crystal; symmetry; case; theory; remark; result
corundum (aluminium oxide); -; Si_Al–Cl_O complex, charge -1, spin 1/2, about C1 symmetry, nucleus: Si with 3 O at 1.84 to 2.03 Å, part of the defect and with the most spin; DD-PBE0 on HSE06 geometries; the isotropic part lacks core polarization; "A_iso(²⁹Si) -857 MHz; anisotropic ²⁹Si hyperfine constant b (A∥ = a + 2b) -79.4 MHz"
a single N adatom on bare CoSi2(111), ending in a Si-Co-Si trilayer; -; -; r2SCAN+rVV10; -; "d_min(adatom–Si) at the saddle point of the lowest-energy hopping path 1.74 angstrom; height h at the TS of the most favorable hop, above the top atom of the clean surface -0.17 angstrom; net atomic charge from Bader analysis at the saddle of the easiest hop -1.91 e; absolute Hirshfeld spin moment of the adatom at the saddle point of the easiest hop 0.00 μ_B"
amorphous InGaZnO_x (In/Ga/Zn molar ratio 5/1/6); -; "In atom (bonded to 5 O; 2.61 Å from the defect) at an O vacancy with one H 2.5 Å away (charge -1; as H on metal; the missing O was bonded to 2 In and 2 Zn; the metals nearest to the vacant site are In at 1.6 Å, In at 1.9 Å, In at 2.5 Å, Zn at 2.5 Å and Zn at 2.8 Å)"; HSE06 on r2SCAN geometries; "such values missed their lab check, which had only other elements; a learned potential made the glass; it may ionize in a larger cell; metals trap two of the electrons, and in HSE06 such forms are almost never as stable as charge +1; includes a lasting rearrangement of the glass"; ¹¹⁵In quadrupolar coupling constant C_Q -171 MHz
zinc telluride; -; P_Te–Cl_Te complex, charge 0, Cs symmetry, local vibrational mode: the highest of 9, mainly a stretch of Zn-P; DFT-r2SCAN; -; "mode kinetic energy fraction on the defect P 0.79; fraction of the mode's kinetic energy on a Zn atom 2.28 Å from the defect's P atom 0.16; mode KE fraction on one Zn at 2.33 Å from defect P (higher of 2 values) 0.02; kinetic energy fraction of the mode localized on the smaller contributor of the 2 Zn neighbors at 2.33 Å from the defect P 0.02; angle between ⟨100⟩ and the displacement of the defect P atom 22 °"
wurtzite AlN; P63mc; Ni on Al's site, charge -2, spin 1/2, about Cs symmetry, nucleus: Al with 4 N at 1.82 to 1.93 Å, 3.05 Å from the atom with the most spin; PBEsol on HSE06 geometries; the isotropic part lacks core polarization; "a_iso(²⁷Al) -3.58 MHz; ²⁷Al anisotropic hyperfine constant b (A∥ = a + 2b) 0.68 MHz"
silylated SiO₂ (α-cristobalite, (101) face) with 2.4 –OSi(CH₃)₃ and 2.4 residual OH per nm²; -; "S atom (in F3S; bonded to 3 F, and to C of the surface) of reacted SF4 (split into CH3F3S (with CH3 from the slab, with no bond to the surface) and F (on Si)), coverage 0.61 × 10¹⁴ cm⁻²"; HSE06 ΔSCF on r2SCAN+rVV10 geometries; "not checked against measurements; one of several forms of this termination; other products may be lower"; XPS chemical shift of S 2p3/2 vs. S bonded to 4 F in SF₄(g) -4.14 eV
amorphous InGaZnO_x (In/Ga/Zn molar ratio 2/3/1); -; Ga atom (bonded to 4 O at 1.84 to 1.90 Å) (the lower in coupling of 2 such), no defects, quench #6; LAK on r2SCAN geometries; "such values missed their lab check; a learned potential made the glass"; ⁷¹Ga C_Q 8.8 MHz
Ge(100)-(2×1) surface with every surface dimer terminated by one H per atom; -; etch step I(g) → I (on its neighbour Ge), with the surface's Ge-Ge (the named bond) parted, and Ge-H formed (the first reaction of I• near the Ge-Ge dimer bond of (*Ge)2(*GeH)GeI), 1.28 nm² surface cell; HSE06-D3(BJ)//r2SCAN+rVV10; "not checked against measurements; its electronic state is in doubt; the radical is already chemically bound; without the halogen atom's spin-orbit coupling"; adsorption energy of the reactant in the initial state, negative when bound -0.79 eV
rutile tin(IV) oxide; -; C_O defect, net spin moment: 0 μB for charge +6, 1 μB for charge +5; HISS; "it has rearranged away from the named sites; the same atoms are lower as another defect; one charge is never the lowest (negative U); an unsure charge correction"; "total mass-weighted distortion ΔQ (+6/+5) 3.44 amu^½ Å; largest shift in atomic position between the relaxed +6 and +5 charge states 0.18 angstrom"
amorphous InGaZnO_x (In/Ga/Zn molar ratio 1/4/1); -; "O atom (of a hydroxyl; neighbours Ga at 1.88 Å (which has 4 O), In at 2.10 Å (6 O); H at 0.974 Å; 0.97 Å from the defect) at interstitial H (charge -1; as a hydroxyl; nearest metals Ga at 2.5 Å, Ga at 2.6 Å, In at 2.8 Å, Ga at 2.8 Å and Ga at 3.6 Å)"; HSE06 on r2SCAN geometries; "such values missed their lab check; a learned potential made the glass; metals trap two of the electrons, and in HSE06 such forms are almost never as stable as charge +1; the sign means little, as η is near 1"; "C_Q (e²qQ/h) of ¹⁷O 6.79 MHz; quadrupole asymmetry parameter η 0.93"
fluorinated monoclinic HfO2(-111), with 18.3 F per nm²; -; "F atom (bonded to Mo; F-Mo 1.82 Å; one of 4 alike) of intact adsorbed MoF6, coverage 0.76 per nm²"; r2SCAN ΔSCF on r2SCAN+rVV10 geometries; "not checked against measurements; the surface is metastable, as it has a lower form; a bond of the surface opens; less sure, as electrons probably drifted into a level that the hole pulls down"; "chemical shift ΔE_b of the fluorine 1s binding energy relative to fluorine bonded to molybdenum in MoF₆ vapour -0.05 eV; final-state contribution to the F 1s core-level shift relative to F bonded to Mo in gas-phase MoF₆ -1.17 eV"
ordered Hf₀.₅Zr₀.₅O₂; Pc; V_O–La_Hf complex, alloy with ordered site occupancies, energetically preferred defect structure taken separately for each charge; DD-r2SCAN; not checked against measurements; "P_min (q = -1, E_F at VBM), lowest principal value of the elastic dipole tensor P_ij (P > 0 for expansion) 10.5 eV; elastic dipole tensor, middle principal component, q = -1, E_F at VBM, positive if the defect expands the lattice 15.9 eV; P_1 in the -1 charge state for E_F = E_v (elastic dipole principal values ordered P_1 ≥ P_2 ≥ P_3, positive for dilatation of the crystal) 18.5 eV"